Simulation summary

ferroelectric sodium nitrite(010) surface, t_film = 10.8 Å by r²SCAN → electron affinity (EA) 4.28 eV
CdZnO2 [Cm], (010) surface, 8.5 Å film by r²SCAN → electron affinity (EA) 4.84 eV
trigonal HfSSe [P3m1], ultrathin sheet, 4L by DFT-LDA (remark: doubtful) → electron affinity (EA) 5.42 eV
monoclinic Al₂AsN(010) surface [Cm], t_film = 7.1 Å by GGA-PBEsol → electron affinity (EA) 3.93 eV
cubic diamond (carbon), (111) face, H-terminated 6.2 Å slab by GGA-PBEsol → electron affinity (EA) 0.91 eV
monoclinic Hf₃Zr₂S₁₀ [C2/m], ultrathin sheet, 2L by rev-vdW-DF2 → electron affinity (EA) 5.47 eV
orthorhombic WMoS₄ [Pmmn], ultrathin sheet, 2L by HSEsol → electron affinity (EA) 3.98 eV
In₂Sb₄Se₆Te₃, ultrathin sheet by HSE → electron affinity (EA) 5.06 eV
Sn₂Pt₂Se₃S₅, ultrathin sheet by HSEsol (remark: doubtful) → electron affinity (EA) 4.61 eV
WSeS [C2/m], sheet, 2 layers by DFT-LDA → electron affinity (EA) 4.01 eV
orthorhombic HgGeSe₂(100) surface [Pmn2₁], t_film = 7.8 Å by GGA-PBE → electron affinity (EA) 4.93 eV
PtTeSe, ultrathin sheet by HSE (remark: doubtful) → electron affinity (EA) 3.69 eV
tetragonal K₂BrI(110) surface [P4/mmm], t_film = 11.9 Å by WC → electron affinity (EA) 1.40 eV
Mg₃H₂Cl₄, (100) surface slab, ≈7-Å-thick layer with the outermost Cl substituted by I, indices in the ordered crystal's lattice basis by HSE06@PBE → electron affinity (EA) 2.85 eV
trigonal CdZnTe₂(11-20) surface [P3m1], t_film = 6.6 Å by GGA-PBEsol → electron affinity (EA) 3.55 eV
As₄Se₃S₃, ultrathin sheet by r²SCAN (remark: doubtful) → electron affinity (EA) 3.62 eV